Relaxed structures from a DFT study of Zr at the Σ13 (31-40)[0001] symmetric tilt grain boundary in hcp Ru

They can include metastable forms and reference structures, such as a clean host or a free molecule. Learned potentials proposed many of the starting structures, and made any amorphous part.

A periodic cell (143 Ru and 1 Zr atoms), relaxed in r2SCAN with the first 24 atoms held:
144
Lattice="8.5247 0 0 4.2623 9.7498 0 0 0 23.9904" pbc="T T T"
Ru 3.197 2.252 0.565
Ru 7.459 2.252 0.565
Ru 5.328 8.077 0.669
Ru 9.591 8.077 0.669
Ru 7.459 9.561 0.87
Ru 11.722 9.561 0.87
Ru 5.328 5.434 0.982
Ru 9.591 5.434 0.982
Ru 3.197 6.902 1.822
Ru 7.459 6.902 1.822
Ru 5.328 2.799 1.96
Ru 9.591 2.799 1.96
Ru 5.328 7.674 22.031
Ru 9.591 7.674 22.031
Ru 3.197 2.027 22.169
Ru 7.459 2.027 22.169
Ru 1.066 0.559 23.008
Ru 5.328 0.559 23.008
Ru 3.197 4.686 23.12
Ru 7.459 4.686 23.12
Ru 5.328 3.202 23.321
Ru 9.591 3.202 23.321
Ru 3.197 7.127 23.426
Ru 7.459 7.127 23.426
Ru 3.197 4.315 2.212
Ru 7.459 4.315 2.212
Ru 1.066 0.195 2.472
Ru 5.328 0.194 2.477
Ru 3.196 1.637 3.04
Ru 7.461 1.638 3.04
Ru 5.328 7.292 3.233
Ru 9.591 7.292 3.225
Ru 7.458 8.797 3.565
Ru 11.724 8.798 3.565
Ru 5.329 4.688 3.739
Ru 9.591 4.686 3.734
Ru 3.197 6.157 4.314
Ru 7.46 6.157 4.314
Ru 1.066 2.063 4.53
Ru 5.328 2.059 4.523
Ru 3.198 3.558 4.852
Ru 7.46 3.558 4.852
Ru 5.329 9.205 5.068
Ru 9.591 9.194 5.065
Ru 3.199 0.931 5.622
Ru 7.458 0.931 5.621
Ru 5.328 6.564 5.811
Ru 9.591 6.568 5.814
Ru 7.454 8.073 6.163
Ru 11.73 8.073 6.163
Ru 5.329 3.953 6.365
Ru 9.591 3.966 6.369
Ru 3.204 5.432 6.9
Ru 7.453 5.432 6.9
Ru 1.067 1.314 7.131
Ru 5.329 1.325 7.131
Ru 3.199 2.824 7.459
Ru 7.459 2.824 7.459
Ru 9.592 8.49 7.621
Ru 5.329 8.495 7.665
Ru 3.206 0.185 8.262
Ru 7.452 0.185 8.263
Ru 5.329 5.802 8.406
Ru 9.592 5.781 8.371
Ru 3.248 7.308 8.727
Ru 7.411 7.308 8.726
Ru 5.329 3.249 8.952
Ru 9.591 3.242 8.958
Ru 3.189 4.714 9.496
Ru 7.469 4.714 9.496
Ru 1.068 0.602 9.745
Ru 5.33 0.69 9.773
Ru 3.18 2.099 10.039
Ru 7.48 2.1 10.039
Ru 5.329 7.72 10.173
Zr 9.59 7.886 10.194
Ru 5.329 5.045 11.106
Ru 9.592 5.083 11.099
Ru 7.318 9.264 11.102
Ru 11.863 9.265 11.097
Ru 3.273 6.534 11.349
Ru 7.386 6.534 11.349
Ru 5.331 2.642 11.45
Ru 9.593 2.646 11.448
Ru 5.33 7.533 12.572
Ru 9.595 7.451 12.617
Ru 3.198 1.692 12.682
Ru 7.462 1.692 12.683
Ru 5.33 0.167 12.831
Ru 1.067 0.236 12.926
Ru 3.206 4.315 12.995
Ru 7.451 4.314 12.994
Ru 5.329 2.832 13.835
Ru 9.592 2.849 13.837
Ru 3.214 6.936 13.97
Ru 7.447 6.936 13.969
Ru 5.33 5.43 14.222
Ru 9.591 5.417 14.24
Ru 7.47 9.548 14.475
Ru 11.713 9.548 14.475
Ru 5.33 8.111 15.052
Ru 9.592 8.09 15.054
Ru 3.199 2.45 15.249
Ru 7.459 2.45 15.249
Ru 1.067 0.947 15.582
Ru 5.329 0.94 15.584
Ru 3.2 5.055 15.754
Ru 7.458 5.056 15.754
Ru 5.329 3.588 16.326
Ru 9.591 3.59 16.334
Ru 7.458 7.692 16.539
Ru 11.725 7.693 16.539
Ru 5.329 6.189 16.865
Ru 9.591 6.189 16.869
Ru 3.197 0.551 17.08
Ru 7.459 0.55 17.08
Ru 5.329 8.822 17.628
Ru 9.591 8.818 17.622
Ru 3.199 3.186 17.825
Ru 7.46 3.185 17.825
Ru 1.066 1.679 18.185
Ru 5.329 1.677 18.178
Ru 3.198 5.796 18.377
Ru 7.46 5.796 18.377
Ru 5.329 4.314 18.922
Ru 9.592 4.313 18.922
Ru 7.462 8.427 19.137
Ru 11.722 8.428 19.137
Ru 5.329 6.925 19.465
Ru 9.591 6.924 19.467
Ru 3.199 1.274 19.675
Ru 7.459 1.275 19.675
Ru 5.329 9.558 20.253
Ru 9.591 9.56 20.256
Ru 3.198 3.919 20.42
Ru 7.46 3.919 20.42
Ru 1.066 2.411 20.759
Ru 5.329 2.412 20.758
Ru 3.198 6.511 20.955
Ru 7.459 6.511 20.955
Ru 5.328 5.068 21.514
Ru 9.591 5.069 21.515
Ru 7.46 9.188 21.779
Ru 11.723 9.188 21.779

A slab (143 Ru and 1 Zr atoms, net moment 0.8 μB), relaxed in r2SCAN with the first 24 atoms held:
144
Lattice="8.5247 0 0 4.2623 9.7498 0 0 0 35.93" pbc="T T F"
Ru 5.33 7.684 16.009
Ru 9.592 7.684 16.009
Ru 3.198 2.045 16.14
Ru 7.461 2.045 16.14
Ru 1.067 0.569 16.972
Ru 5.33 0.569 16.972
Ru 3.198 4.705 17.089
Ru 7.461 4.705 17.089
Ru 5.33 3.214 17.297
Ru 9.592 3.214 17.297
Ru 3.198 7.139 17.406
Ru 7.461 7.139 17.406
Ru 3.198 2.265 18.526
Ru 7.461 2.265 18.526
Ru 5.33 8.091 18.634
Ru 9.592 8.091 18.634
Ru 7.461 9.581 18.842
Ru 11.723 9.581 18.842
Ru 5.33 5.447 18.957
Ru 9.592 5.447 18.957
Ru 3.198 6.922 19.791
Ru 7.461 6.922 19.791
Ru 5.33 2.812 19.922
Ru 9.592 2.812 19.922
Ru 5.328 7.522 6.499
Ru 9.59 7.522 6.499
Ru 3.197 1.688 6.7
Ru 7.46 1.688 6.7
Ru 1.067 0.05 7.06
Ru 5.329 0.051 7.06
Ru 3.198 4.258 7.247
Ru 7.46 4.258 7.247
Ru 5.329 2.834 7.649
Ru 9.591 2.834 7.649
Ru 3.196 6.953 7.862
Ru 7.459 6.953 7.862
Ru 5.33 5.445 8.273
Ru 9.592 5.445 8.273
Ru 7.46 9.543 8.494
Ru 11.722 9.542 8.494
Ru 5.329 8.072 8.981
Ru 9.591 8.072 8.981
Ru 3.198 2.462 9.142
Ru 7.46 2.462 9.142
Ru 1.067 0.969 9.569
Ru 5.329 0.969 9.569
Ru 3.198 5.079 9.763
Ru 7.461 5.079 9.764
Ru 5.329 3.585 10.224
Ru 9.591 3.585 10.224
Ru 7.46 7.689 10.482
Ru 11.723 7.689 10.482
Ru 5.329 6.185 10.864
Ru 9.592 6.185 10.864
Ru 3.198 0.563 11.078
Ru 7.46 0.563 11.078
Ru 5.329 8.827 11.578
Ru 9.591 8.827 11.578
Ru 3.198 3.193 11.772
Ru 7.46 3.193 11.772
Ru 1.067 1.683 12.152
Ru 5.329 1.683 12.152
Ru 3.198 5.81 12.367
Ru 7.46 5.81 12.367
Ru 5.329 4.322 12.872
Ru 9.591 4.322 12.872
Ru 7.46 8.441 13.09
Ru 11.722 8.441 13.09
Ru 5.329 6.936 13.441
Ru 9.592 6.936 13.441
Ru 3.198 1.294 13.648
Ru 7.46 1.294 13.648
Ru 5.329 9.572 14.221
Ru 9.592 9.572 14.221
Ru 3.198 3.932 14.377
Ru 7.46 3.932 14.377
Ru 1.067 2.425 14.729
Ru 5.33 2.425 14.73
Ru 3.198 6.527 14.93
Ru 7.46 6.527 14.93
Ru 5.329 5.077 15.479
Ru 9.592 5.077 15.478
Ru 7.46 9.199 15.753
Ru 11.723 9.199 15.753
Ru 3.198 4.327 20.18
Ru 7.46 4.326 20.177
Ru 1.067 0.202 20.454
Ru 5.33 0.202 20.454
Ru 3.198 1.654 21.001
Ru 7.461 1.654 21.001
Ru 5.33 7.302 21.204
Ru 9.592 7.302 21.204
Ru 7.46 8.806 21.554
Ru 11.722 8.806 21.563
Ru 5.328 4.699 21.708
Ru 9.592 4.699 21.708
Ru 3.198 6.17 22.285
Ru 7.46 6.173 22.282
Ru 1.065 2.068 22.489
Ru 5.331 2.068 22.489
Ru 3.198 3.567 22.835
Ru 7.46 3.572 22.839
Ru 5.33 9.201 23.058
Ru 9.59 9.201 23.059
Ru 3.198 0.943 23.567
Ru 7.46 0.936 23.559
Ru 5.33 6.562 23.781
Ru 9.591 6.562 23.781
Ru 7.46 8.071 24.161
Ru 11.722 8.075 24.165
Ru 5.326 3.956 24.352
Ru 9.593 3.955 24.352
Ru 7.46 5.441 24.849
Ru 3.197 5.446 24.869
Ru 1.065 1.311 25.065
Ru 5.332 1.311 25.065
Ru 3.199 2.81 25.444
Ru 7.46 2.82 25.438
Ru 5.324 8.46 25.712
Ru 9.596 8.46 25.712
Ru 3.198 0.204 26.169
Ru 7.46 0.21 26.179
Ru 5.32 5.854 26.382
Ru 9.599 5.853 26.382
Ru 7.46 7.343 26.795
Ru 11.722 7.318 26.782
Ru 5.318 3.195 26.943
Ru 9.601 3.195 26.943
Ru 3.197 4.679 27.435
Ru 7.459 4.681 27.388
Ru 1.072 0.586 27.655
Ru 5.324 0.586 27.655
Ru 3.196 2.08 28.081
Ru 7.459 2.087 28.056
Ru 5.309 7.703 28.291
Ru 9.61 7.703 28.291
Ru 7.46 9.146 28.683
Ru 11.722 9.246 28.69
Ru 5.424 4.922 28.878
Ru 9.495 4.923 28.878
Ru 7.458 6.583 29.23
Ru 5.321 2.631 29.435
Ru 9.601 2.631 29.434
Zr 3.198 6.454 29.482

A slab (143 Ru and 1 Zr atoms, net moment 1.6 μB), relaxed in r2SCAN with the first 24 atoms held:
144
Lattice="8.5247 0 0 4.2623 9.7498 0 0 0 35.93" pbc="T T F"
Ru 5.33 7.684 16.009
Ru 9.592 7.684 16.009
Ru 3.198 2.045 16.14
Ru 7.461 2.045 16.14
Ru 1.067 0.569 16.972
Ru 5.33 0.569 16.972
Ru 3.198 4.705 17.089
Ru 7.461 4.705 17.089
Ru 5.33 3.214 17.297
Ru 9.592 3.214 17.297
Ru 3.198 7.139 17.406
Ru 7.461 7.139 17.406
Ru 3.198 2.265 18.526
Ru 7.461 2.265 18.526
Ru 5.33 8.091 18.634
Ru 9.592 8.091 18.634
Ru 7.461 9.581 18.842
Ru 11.723 9.581 18.842
Ru 5.33 5.447 18.957
Ru 9.592 5.447 18.957
Ru 3.198 6.922 19.791
Ru 7.461 6.922 19.791
Ru 5.33 2.812 19.922
Ru 9.592 2.812 19.922
Ru 5.328 7.522 6.499
Ru 9.59 7.522 6.499
Ru 3.197 1.688 6.7
Ru 7.46 1.688 6.7
Ru 1.067 0.05 7.06
Ru 5.329 0.05 7.06
Ru 3.198 4.258 7.247
Ru 7.46 4.258 7.247
Ru 5.329 2.834 7.649
Ru 9.591 2.834 7.649
Ru 3.197 6.953 7.862
Ru 7.459 6.953 7.862
Ru 5.329 5.445 8.273
Ru 9.592 5.445 8.273
Ru 7.46 9.542 8.494
Ru 11.722 9.542 8.494
Ru 5.329 8.072 8.981
Ru 9.591 8.072 8.981
Ru 3.198 2.462 9.142
Ru 7.46 2.462 9.142
Ru 1.067 0.969 9.569
Ru 5.329 0.968 9.569
Ru 3.198 5.079 9.764
Ru 7.461 5.079 9.764
Ru 5.329 3.585 10.224
Ru 9.591 3.585 10.224
Ru 7.46 7.688 10.482
Ru 11.723 7.688 10.482
Ru 5.33 6.185 10.864
Ru 9.592 6.185 10.864
Ru 3.198 0.563 11.079
Ru 7.46 0.563 11.079
Ru 5.329 8.827 11.578
Ru 9.591 8.827 11.578
Ru 3.198 3.193 11.772
Ru 7.46 3.193 11.772
Ru 1.067 1.683 12.152
Ru 5.329 1.683 12.152
Ru 3.198 5.81 12.367
Ru 7.46 5.81 12.367
Ru 5.329 4.322 12.873
Ru 9.591 4.322 12.873
Ru 7.46 8.441 13.09
Ru 11.722 8.441 13.09
Ru 5.329 6.936 13.441
Ru 9.592 6.936 13.441
Ru 3.198 1.294 13.648
Ru 7.46 1.294 13.648
Ru 5.329 9.572 14.221
Ru 9.592 9.572 14.221
Ru 3.198 3.932 14.377
Ru 7.46 3.932 14.377
Ru 1.067 2.424 14.729
Ru 5.33 2.424 14.73
Ru 3.198 6.528 14.931
Ru 7.46 6.528 14.931
Ru 5.329 5.077 15.48
Ru 9.592 5.077 15.479
Ru 7.461 9.199 15.752
Ru 11.723 9.199 15.752
Ru 3.196 4.326 20.183
Ru 7.462 4.327 20.183
Ru 1.067 0.204 20.451
Ru 5.329 0.204 20.451
Ru 3.198 1.655 21.001
Ru 7.46 1.655 21.001
Ru 5.33 7.301 21.201
Ru 9.592 7.301 21.201
Ru 7.461 8.808 21.552
Ru 11.722 8.809 21.552
Ru 5.329 4.698 21.708
Ru 9.592 4.696 21.72
Ru 3.2 6.17 22.285
Ru 7.458 6.17 22.285
Ru 1.067 2.066 22.492
Ru 5.329 2.064 22.493
Ru 3.2 3.568 22.837
Ru 7.458 3.568 22.837
Ru 5.329 9.2 23.055
Ru 9.591 9.202 23.059
Ru 3.196 0.941 23.567
Ru 7.463 0.94 23.567
Ru 5.329 6.568 23.786
Ru 9.592 6.562 23.779
Ru 7.461 8.071 24.154
Ru 11.721 8.071 24.154
Ru 5.329 3.953 24.354
Ru 9.591 3.954 24.351
Ru 3.196 5.439 24.858
Ru 7.462 5.439 24.858
Ru 1.067 1.318 25.08
Ru 5.329 1.315 25.07
Ru 3.195 2.825 25.454
Ru 7.463 2.825 25.453
Ru 5.329 8.454 25.688
Ru 9.591 8.463 25.687
Ru 3.198 0.197 26.155
Ru 7.461 0.197 26.156
Ru 5.329 5.84 26.372
Ru 9.591 5.832 26.377
Ru 7.456 7.335 26.786
Ru 11.726 7.334 26.785
Ru 5.329 3.235 26.942
Ru 9.59 3.238 26.959
Ru 3.196 4.672 27.451
Ru 7.461 4.673 27.451
Ru 1.066 0.549 27.677
Ru 5.329 0.535 27.68
Ru 3.232 2.061 28.048
Ru 7.423 2.062 28.049
Ru 5.328 7.716 28.278
Ru 9.591 7.737 28.278
Ru 7.456 9.148 28.679
Ru 11.726 9.148 28.68
Ru 5.329 4.927 28.892
Ru 9.589 5.1 28.88
Ru 3.215 6.579 29.247
Ru 7.441 6.579 29.247
Ru 5.328 2.624 29.432
Zr 9.592 2.523 29.554

A slab (144 Ru and 1 Zr atoms, net moment 3.2 μB), relaxed in r2SCAN with the first 24 atoms held:
145
Lattice="8.5247 0 0 4.2623 9.7498 0 0 0 35.93" pbc="T T F"
Ru 5.33 7.684 16.009
Ru 9.592 7.684 16.009
Ru 3.198 2.045 16.14
Ru 7.461 2.045 16.14
Ru 1.067 0.569 16.972
Ru 5.33 0.569 16.972
Ru 3.198 4.705 17.089
Ru 7.461 4.705 17.089
Ru 5.33 3.214 17.297
Ru 9.592 3.214 17.297
Ru 3.198 7.139 17.406
Ru 7.461 7.139 17.406
Ru 3.198 2.265 18.526
Ru 7.461 2.265 18.526
Ru 5.33 8.091 18.634
Ru 9.592 8.091 18.634
Ru 7.461 9.581 18.842
Ru 11.723 9.581 18.842
Ru 5.33 5.447 18.957
Ru 9.592 5.447 18.957
Ru 3.198 6.922 19.791
Ru 7.461 6.922 19.791
Ru 5.33 2.812 19.922
Ru 9.592 2.812 19.922
Zr 7.461 8.751 5.801
Ru 9.712 7.449 6.46
Ru 5.206 7.452 6.459
Ru 7.46 1.682 6.685
Ru 3.199 1.765 6.666
Ru 1.052 0.118 7.027
Ru 5.341 0.117 7.026
Ru 3.197 4.289 7.259
Ru 7.46 4.255 7.253
Ru 5.316 2.842 7.651
Ru 9.604 2.841 7.65
Ru 7.46 6.931 7.818
Ru 3.197 6.904 7.91
Ru 5.342 5.447 8.287
Ru 9.579 5.447 8.287
Ru 11.722 9.535 8.524
Ru 7.46 9.569 8.493
Ru 5.346 8.08 8.94
Ru 9.573 8.08 8.94
Ru 7.46 2.445 9.13
Ru 3.197 2.45 9.146
Ru 1.069 0.963 9.566
Ru 5.326 0.963 9.566
Ru 3.198 5.071 9.792
Ru 7.461 5.056 9.788
Ru 5.327 3.572 10.229
Ru 9.593 3.572 10.229
Ru 7.46 7.692 10.457
Ru 11.723 7.686 10.475
Ru 5.336 6.186 10.865
Ru 9.585 6.186 10.865
Ru 3.198 0.568 11.093
Ru 7.46 0.558 11.076
Ru 5.331 8.823 11.564
Ru 9.589 8.823 11.564
Ru 3.198 3.187 11.78
Ru 7.46 3.193 11.771
Ru 1.062 1.683 12.159
Ru 5.334 1.683 12.159
Ru 3.198 5.811 12.369
Ru 7.46 5.813 12.369
Ru 5.327 4.324 12.872
Ru 9.592 4.324 12.872
Ru 7.46 8.438 13.085
Ru 11.722 8.44 13.087
Ru 5.329 6.936 13.441
Ru 9.591 6.937 13.441
Ru 3.197 1.288 13.647
Ru 7.46 1.288 13.652
Ru 5.329 9.568 14.218
Ru 9.592 9.568 14.219
Ru 3.198 3.932 14.376
Ru 7.46 3.931 14.375
Ru 1.067 2.421 14.728
Ru 5.33 2.421 14.728
Ru 3.198 6.526 14.932
Ru 7.46 6.527 14.931
Ru 5.329 5.076 15.478
Ru 9.592 5.076 15.478
Ru 7.46 9.199 15.748
Ru 11.723 9.199 15.75
Ru 3.198 4.327 20.178
Ru 7.46 4.327 20.178
Ru 1.067 0.204 20.452
Ru 5.329 0.204 20.453
Ru 3.198 1.655 21.001
Ru 7.46 1.655 21.001
Ru 5.33 7.301 21.201
Ru 9.592 7.302 21.202
Ru 7.46 8.809 21.554
Ru 11.722 8.809 21.554
Ru 5.329 4.699 21.71
Ru 9.591 4.699 21.71
Ru 3.198 6.17 22.283
Ru 7.46 6.17 22.283
Ru 1.067 2.063 22.49
Ru 5.329 2.063 22.49
Ru 3.198 3.568 22.841
Ru 7.46 3.568 22.841
Ru 5.329 9.199 23.059
Ru 9.591 9.199 23.059
Ru 3.198 0.937 23.564
Ru 7.46 0.937 23.564
Ru 5.329 6.56 23.779
Ru 9.592 6.56 23.779
Ru 7.46 8.07 24.159
Ru 11.722 8.07 24.159
Ru 5.329 3.954 24.353
Ru 9.591 3.954 24.353
Ru 3.198 5.44 24.853
Ru 7.46 5.44 24.853
Ru 1.067 1.313 25.067
Ru 5.329 1.313 25.067
Ru 3.198 2.816 25.449
Ru 7.46 2.816 25.449
Ru 5.329 8.462 25.707
Ru 9.591 8.462 25.707
Ru 3.198 0.206 26.167
Ru 7.461 0.206 26.168
Ru 5.329 5.846 26.362
Ru 9.591 5.846 26.362
Ru 7.46 7.339 26.79
Ru 11.723 7.339 26.79
Ru 5.328 3.2 26.95
Ru 9.591 3.2 26.95
Ru 3.197 4.67 27.437
Ru 7.46 4.67 27.437
Ru 1.067 0.572 27.659
Ru 5.329 0.572 27.659
Ru 3.196 2.08 28.069
Ru 7.459 2.08 28.07
Ru 5.329 7.712 28.282
Ru 9.591 7.711 28.282
Ru 7.46 9.135 28.684
Ru 11.722 9.135 28.684
Ru 5.329 4.927 28.871
Ru 9.591 4.927 28.871
Ru 3.198 6.566 29.232
Ru 7.459 6.565 29.231
Ru 5.327 2.649 29.432
Ru 9.59 2.649 29.432

A slab (143 Ru and 1 Zr atoms, net moment 3.2 μB), relaxed in r2SCAN with the first 24 atoms held:
144
Lattice="8.5247 0 0 4.2623 9.7498 0 0 0 35.93" pbc="T T F"
Ru 5.33 7.684 16.009
Ru 9.592 7.684 16.009
Ru 3.198 2.045 16.14
Ru 7.461 2.045 16.14
Ru 1.067 0.569 16.972
Ru 5.33 0.569 16.972
Ru 3.198 4.705 17.089
Ru 7.461 4.705 17.089
Ru 5.33 3.214 17.297
Ru 9.592 3.214 17.297
Ru 3.198 7.139 17.406
Ru 7.461 7.139 17.406
Ru 3.198 2.265 18.526
Ru 7.461 2.265 18.526
Ru 5.33 8.091 18.634
Ru 9.592 8.091 18.634
Ru 7.461 9.581 18.842
Ru 11.723 9.581 18.842
Ru 5.33 5.447 18.957
Ru 9.592 5.447 18.957
Ru 3.198 6.922 19.791
Ru 7.461 6.922 19.791
Ru 5.33 2.812 19.922
Ru 9.592 2.812 19.922
Ru 5.328 7.522 6.499
Ru 9.591 7.522 6.499
Ru 3.197 1.688 6.7
Ru 7.46 1.688 6.7
Ru 1.067 0.05 7.06
Ru 5.329 0.05 7.06
Ru 3.198 4.258 7.247
Ru 7.46 4.258 7.247
Ru 5.329 2.834 7.649
Ru 9.591 2.834 7.649
Ru 3.196 6.952 7.862
Ru 7.459 6.953 7.862
Ru 5.33 5.445 8.273
Ru 9.592 5.445 8.272
Ru 7.46 9.542 8.494
Ru 11.722 9.542 8.494
Ru 5.329 8.072 8.981
Ru 9.591 8.072 8.981
Ru 3.198 2.462 9.142
Ru 7.46 2.462 9.141
Ru 1.067 0.969 9.569
Ru 5.329 0.969 9.569
Ru 3.198 5.079 9.764
Ru 7.461 5.079 9.764
Ru 5.329 3.585 10.224
Ru 9.591 3.585 10.224
Ru 7.46 7.688 10.482
Ru 11.723 7.689 10.482
Ru 5.33 6.185 10.864
Ru 9.592 6.185 10.864
Ru 3.198 0.563 11.078
Ru 7.46 0.563 11.078
Ru 5.329 8.827 11.577
Ru 9.591 8.827 11.577
Ru 3.198 3.193 11.772
Ru 7.46 3.193 11.772
Ru 1.067 1.683 12.152
Ru 5.329 1.683 12.152
Ru 3.198 5.81 12.367
Ru 7.46 5.81 12.367
Ru 5.329 4.322 12.872
Ru 9.591 4.322 12.872
Ru 7.46 8.441 13.09
Ru 11.722 8.441 13.09
Ru 5.329 6.936 13.441
Ru 9.592 6.936 13.441
Ru 3.198 1.293 13.647
Ru 7.46 1.294 13.648
Ru 5.329 9.572 14.221
Ru 9.592 9.572 14.222
Ru 3.198 3.932 14.377
Ru 7.46 3.932 14.376
Ru 1.067 2.424 14.73
Ru 5.33 2.424 14.73
Ru 3.198 6.528 14.93
Ru 7.46 6.528 14.93
Ru 5.33 5.077 15.479
Ru 9.591 5.077 15.479
Ru 7.46 9.199 15.752
Ru 11.723 9.199 15.752
Ru 3.198 4.327 20.179
Ru 7.461 4.326 20.179
Ru 1.068 0.203 20.455
Ru 5.328 0.203 20.456
Ru 3.198 1.653 20.999
Ru 7.46 1.653 21.004
Ru 5.328 7.302 21.201
Ru 9.593 7.302 21.201
Ru 7.46 8.808 21.555
Ru 11.723 8.808 21.552
Ru 5.329 4.701 21.707
Ru 9.591 4.701 21.708
Ru 3.198 6.17 22.28
Ru 7.46 6.173 22.282
Ru 1.068 2.064 22.489
Ru 5.328 2.064 22.489
Ru 3.198 3.57 22.842
Ru 7.46 3.57 22.837
Ru 5.328 9.199 23.059
Ru 9.591 9.199 23.059
Ru 3.198 0.934 23.563
Ru 7.46 0.938 23.564
Ru 5.33 6.561 23.777
Ru 9.591 6.561 23.777
Ru 7.46 8.069 24.166
Ru 11.723 8.072 24.174
Ru 5.326 3.954 24.352
Ru 9.593 3.954 24.352
Ru 7.461 5.442 24.849
Ru 3.198 5.443 24.856
Ru 1.065 1.311 25.06
Ru 5.331 1.31 25.06
Ru 3.198 2.81 25.441
Ru 7.46 2.817 25.436
Ru 5.32 8.461 25.725
Ru 9.6 8.461 25.726
Ru 3.198 0.192 26.161
Ru 7.46 0.194 26.155
Ru 5.325 5.847 26.359
Ru 9.595 5.847 26.359
Ru 7.46 7.343 26.788
Ru 11.723 7.348 26.785
Ru 5.33 3.2 26.937
Ru 9.59 3.199 26.937
Ru 3.197 4.656 27.425
Ru 7.46 4.672 27.432
Ru 1.079 0.571 27.665
Ru 5.317 0.571 27.666
Ru 3.197 2.085 28.079
Ru 7.459 2.125 28.057
Ru 5.328 7.691 28.291
Ru 9.592 7.692 28.29
Ru 7.46 9.118 28.686
Ru 5.332 4.917 28.872
Ru 9.587 4.917 28.872
Zr 11.724 9.284 29.038
Ru 3.196 6.476 29.239
Ru 7.46 6.537 29.241
Ru 5.316 2.632 29.421
Ru 9.603 2.632 29.421
